When V2GaC in #194 is calculated with DFT (r2SCAN), the crystallographic density Dx is 6.48 g/cm3, the energy above the lowest-energy combination of other phases is -59 meV per atom, the cohesive energy per atom is 5.54 eV/atom and the electronic density of states at the Fermi level N(EF) is 0.58 per eV per atom. In the lab, V2GaC (P63/mmc) shows a density of 6.39 g/cm³ (theoretical density from lattice parameters). We ran DFT (r2SCAN) on Mg2GeSe4 in #62 and found that its crystallographic density Dx is 4.33 g/cm3, its energy above the lowest-energy combination of other phases is -14 meV per atom and its cohesive energy per atom is 3.48 eV/atom.